DFT results

With LAK on r2SCAN geometries, we obtain for an O atom (bonded to 1 In, 1 Ga and 1 Zn at 1.80 to 2.10 Å) in amorphous 1:2:1 indium-gallium-zinc oxide (defect-free, melt-quenched sample 5) (remark: such values missed their lab check; a learned potential made the glass) a nuclear quadrupole coupling constant C_Q of ¹⁷O of 4.30 MHz.
With HSE06 on r2SCAN geometries, we obtain for an O atom (bonded to 1 In and 3 Ga; 3.13 Å from the defect) at an O vacancy (charge 0; the missing O was bonded to 1 In and 2 Ga; nearest metals Ga at 1.5 Å, In at 1.9 Å, Ga at 2.4 Å, Ga at 3.3 Å and Ga at 3.7 Å) in amorphous 2:3:1 indium-gallium-zinc oxide (remark: such values missed their lab check; a learned potential made the glass) a nuclear quadrupole coupling constant C_Q of ¹⁷O of -3.33 MHz.
With r2SCAN, we obtain for an O atom (bonded to 1 In and 2 Ga; 3.98 Å from the defect) at interstitial H (charge +1; as a hydroxyl; nearest metals Ga at 2.6 Å, Ga at 2.6 Å, Ga at 2.7 Å, Ga at 3.1 Å and In at 3.3 Å) in amorphous oxide of In and Ga in the atomic ratio 1:2 (remark: such values missed their lab check; a learned potential made the glass; includes a lasting rearrangement of the glass) a nuclear quadrupole coupling constant C_Q of ¹⁷O of 3.34 MHz and a η$_Q$ of 0.81.
With HSE06 on r2SCAN geometries, we obtain for an O atom (bonded to 2 In and 1 Ga; 3.14 Å from the defect) at interstitial H (charge +1; as a hydroxyl; nearest metals In at 2.5 Å, In at 2.7 Å, In at 2.8 Å, Zn at 2.9 Å and Zn at 3.1 Å) in amorphous 2:1:3 indium-gallium-zinc oxide (remark: such values missed their lab check; a learned potential made the glass) a nuclear quadrupole coupling constant C_Q of ¹⁷O of 5.75 MHz.
With r2SCAN with semicore states, we obtain for an O atom (bonded to 4 Zn at 1.92 to 2.07 Å) in amorphous Ga-Zn oxide (Ga:Zn = 1:2) (defect-free, quenched sample 6) (remark: such values missed their lab check; a learned potential made the glass; the sign means little, as η is near 1) a nuclear quadrupole coupling constant C_Q of ¹⁷O of -1.56 MHz.
With r2SCAN, we obtain for an O atom (bonded to 3 Ga; 2.95 Å from the defect) at an O vacancy with two H 4.2 and 7.2 Å away (charge +2; as one H on metal and a hydroxyl; the missing O was bonded to 3 Ga; the metals nearest to the vacant site are Ga at 1.9 Å, Ga at 2.2 Å, Ga at 2.3 Å, Ga at 3.0 Å and Ga at 3.0 Å) in amorphous oxide of In and Ga in the atomic ratio 1:5 (remark: such values missed their lab check; a learned potential made the glass) a nuclear quadrupole coupling constant C_Q of ¹⁷O of 7.13 MHz and a η$_Q$ of 0.25.
With HSE06 on r2SCAN geometries, we obtain for an O atom (bonded to 1 In and 2 Ga; 2.53 Å from the defect) at an O vacancy (charge +2; the missing O was bonded to 1 In, 2 Ga and 1 Zn; nearest metals In at 2.0 Å, Ga at 2.3 Å, Zn at 2.4 Å, Ga at 2.4 Å and In at 2.7 Å) in amorphous 1:3:2 indium-gallium-zinc oxide (remark: such values missed their lab check; a learned potential made the glass; includes a lasting rearrangement of the glass) a nuclear quadrupole coupling constant C_Q of ¹⁷O of 4.39 MHz.
Calculations on an O atom (bonded to 3 In and 1 Ga at 1.86 to 2.44 Å) in amorphous 4:1:1 indium-gallium-zinc oxide (defect-free, melt-quenched sample 7) with r2SCAN with semicore states (remark: such values missed their lab check; a learned potential made the glass) yield a nuclear quadrupole coupling constant C_Q of ¹⁷O of -2.59 MHz.
With LAK on r2SCAN geometries, we obtain for an O atom (bonded to 3 Ga; 2.67 Å from the defect) at interstitial H (charge -1; as a hydroxyl; nearest metals Ga at 2.2 Å, Ga at 2.2 Å, Zn at 2.4 Å, Ga at 2.9 Å and Ga at 3.1 Å) in amorphous oxide of Ga and Zn in the atomic ratio 2:1 (remark: such values missed their lab check; a learned potential made the glass; metals trap two of the electrons) a nuclear quadrupole coupling constant C_Q of ¹⁷O of 5.33 MHz.
With r2SCAN, we obtain for an O atom (bonded to 1 In and 2 Ga; 2.78 Å from the defect) at an O vacancy holding one H (charge +1; as H on metal; the missing O was bonded to 3 In and 1 Ga; nearest metals Ga at 1.9 Å, In at 2.3 Å, In at 2.6 Å, In at 2.7 Å and Ga at 3.6 Å) in amorphous oxide of In and Ga in the atomic ratio 1:1 (remark: such values missed their lab check; a learned potential made the glass) a nuclear quadrupole coupling constant C_Q of ¹⁷O of 6.29 MHz and a η$_Q$ of 0.39.
With LAK on r2SCAN geometries, we obtain for an O atom (bonded to 1 Ga and 2 Zn; 3.58 Å from the defect) at an O vacancy (charge 0; the missing O was bonded to 3 Ga and 1 Zn; nearest metals Ga at 1.4 Å, Ga at 1.8 Å, Zn at 2.6 Å, Ga at 2.8 Å and Ga at 3.5 Å) in amorphous oxide of Ga and Zn in the atomic ratio 5:1 (remark: such values missed their lab check; a learned potential made the glass; includes a lasting rearrangement of the glass) a nuclear quadrupole coupling constant C_Q of ¹⁷O of 4.63 MHz.
With HSE06 on r2SCAN geometries, we obtain for an O atom (bonded to 2 In, 1 Ga and 1 Zn; 3.39 Å from the defect) at interstitial H (charge +1; as a hydroxyl; nearest metals Ga at 2.4 Å, In at 2.5 Å, In at 2.8 Å, In at 2.9 Å and In at 3.0 Å) in amorphous 3:2:1 indium-gallium-zinc oxide (remark: such values missed their lab check; a learned potential made the glass) a nuclear quadrupole coupling constant C_Q of ¹⁷O of -2.55 MHz.
With HSE06 on r2SCAN geometries, we obtain for an O atom (bonded to 3 Ga; 2.42 Å from the defect) at an O vacancy (charge +2; the missing O was bonded to 4 Ga; nearest metals Ga at 2.0 Å, Ga at 2.1 Å, Ga at 2.5 Å, Ga at 2.7 Å and Ga at 3.1 Å) in Ga$_2$O$_3$ (amorphous) (remark: such values missed their lab check; a learned potential made the glass) a nuclear quadrupole coupling constant C_Q of ¹⁷O of 6.21 MHz.
Calculations on an O atom (bonded to 1 In and 3 Zn at 1.93 to 2.21 Å) in amorphous In-Zn oxide (In:Zn = 1:2) (defect-free, quenched sample 7) with r2SCAN with semicore states (remark: such values missed their lab check; a learned potential made the glass) yield a nuclear quadrupole coupling constant C_Q of ¹⁷O of -1.37 MHz.
Calculations on an O atom (bonded to 2 In and 2 Zn; 3.09 Å from the defect) at an O vacancy (charge +2; the missing O was bonded to 2 In and 2 Zn; nearest metals Zn at 2.4 Å, In at 2.5 Å, Zn at 2.7 Å, In at 2.8 Å and Zn at 2.9 Å) in amorphous oxide of In and Zn in the atomic ratio 1:1 with LAK on r2SCAN geometries (remark: such values missed their lab check; a learned potential made the glass) yield a nuclear quadrupole coupling constant C_Q of ¹⁷O of 4.89 MHz.
With HSE06 on r2SCAN geometries, we obtain for an O atom (bonded to 2 Ga and 2 Zn; to 2 Ga and 1 Zn without the defect; 2.56 Å from the defect) at interstitial H (charge -1; as H on metal; nearest metals Ga at 1.5 Å, Zn at 2.8 Å, Zn at 2.9 Å, Ga at 3.1 Å and Ga at 3.2 Å) in amorphous oxide of Ga and Zn in the atomic ratio 1:1 (remark: such values missed their lab check; a learned potential made the glass; usually not the lowest form at this charge) a nuclear quadrupole coupling constant C_Q of ¹⁷O of -2.34 MHz.
With LAK on r2SCAN geometries, we obtain for an O atom (bonded to 1 In and 3 Zn; 2.95 Å from the defect) at interstitial H (charge -1; as a hydroxyl; nearest metals Zn at 2.5 Å, Zn at 2.5 Å, Zn at 2.5 Å, Zn at 2.6 Å and Zn at 3.1 Å) in amorphous oxide of In and Zn in the atomic ratio 1:5 (remark: such values missed their lab check; a learned potential made the glass; it may ionize in a larger cell; metals trap two of the electrons, and in HSE06 such forms are almost never as stable as charge +1; the sign means little, as η is near 1) a nuclear quadrupole coupling constant C_Q of ¹⁷O of 1.54 MHz.
Calculations on an O atom (bonded to 2 In and 1 Ga; 3.26 Å from the defect) at an O vacancy with one H 3.9 Å away (charge -1; as H on metal; the missing O was bonded to 2 In and 1 Zn; the metals nearest to the vacant site are Ga at 1.1 Å, Zn at 1.8 Å, Zn at 2.0 Å, In at 3.3 Å and Zn at 3.4 Å) in amorphous 3:1:1 indium-gallium-zinc oxide with r2SCAN (remark: such values missed their lab check; a learned potential made the glass; it may ionize in a larger cell; metals trap two of the electrons, and in HSE06 such forms are almost never as stable as charge +1) yield a nuclear quadrupole coupling constant C_Q of ¹⁷O of -3.67 MHz and a η$_Q$ of 0.69.
With LAK on r2SCAN geometries, we obtain for an O atom (bonded to 4 In; 3.44 Å from the defect) at an O vacancy (charge 0; the missing O was bonded to 3 In; nearest metals In at 1.8 Å, In at 2.0 Å, In at 2.6 Å, In at 3.5 Å and In at 3.8 Å) in In$_2$O$_3$ (amorphous) (remark: such values missed their lab check; a learned potential made the glass; the structure isn't a minimum in HSE06) a nuclear quadrupole coupling constant C_Q of ¹⁷O of -2.03 MHz.
Calculations on an O atom (bonded to 2 In and 1 Ga; 3.38 Å from the defect) at interstitial H (charge -1; as H on metal; nearest metals In at 1.8 Å, In at 2.8 Å, Zn at 2.9 Å, Ga at 3.2 Å and In at 3.2 Å) in amorphous 10:1:1 indium-gallium-zinc oxide with r2SCAN (remark: such values missed their lab check; a learned potential made the glass; usually not the lowest form at this charge; includes a lasting rearrangement of the glass) yield a nuclear quadrupole coupling constant C_Q of ¹⁷O of 4.93 MHz and a η$_Q$ of 0.64.
Calculations on an O atom (bonded to 4 In; 3.51 Å from the defect) at interstitial H (charge +1; as a hydroxyl; nearest metals Zn at 2.4 Å, In at 2.6 Å, Zn at 2.8 Å, In at 2.9 Å and In at 2.9 Å) in amorphous oxide of In and Zn in the atomic ratio 2:1 with LAK on r2SCAN geometries (remark: such values missed their lab check; a learned potential made the glass) yield a nuclear quadrupole coupling constant C_Q of ¹⁷O of -1.86 MHz.
Calculations on an O atom (bonded to 2 In and 1 Zn; 3.17 Å from the defect) at an O vacancy (charge 0; the missing O was bonded to 1 In, 1 Ga and 2 Zn; nearest metals Ga at 1.5 Å, Zn at 1.7 Å, Zn at 2.1 Å, In at 2.4 Å and Zn at 3.4 Å) in amorphous 4:2:3 indium-gallium-zinc oxide with r2SCAN (remark: such values missed their lab check; a learned potential made the glass) yield a nuclear quadrupole coupling constant C_Q of ¹⁷O of 4.36 MHz and a η$_Q$ of 0.58.
With LAK on r2SCAN geometries, we obtain for an O atom (bonded to 2 Ga and 1 Zn at 1.84 to 2.04 Å) in amorphous 1:3:6 indium-gallium-zinc oxide (defect-free, melt-quenched sample 6) (remark: such values missed their lab check; a learned potential made the glass) a nuclear quadrupole coupling constant C_Q of ¹⁷O of 4.39 MHz.
Calculations on an O atom (bonded to 3 In and 1 Zn; 3.17 Å from the defect) at an O vacancy (charge 0; the missing O was bonded to 2 In, 1 Ga and 1 Zn; nearest metals Ga at 1.6 Å, In at 1.9 Å, Zn at 2.3 Å, In at 2.7 Å and Ga at 3.0 Å) in amorphous 1:1:2 indium-gallium-zinc oxide with HSE06 on r2SCAN geometries (remark: such values missed their lab check; a learned potential made the glass; includes a lasting rearrangement of the glass) yield a nuclear quadrupole coupling constant C_Q of ¹⁷O of 3.34 MHz.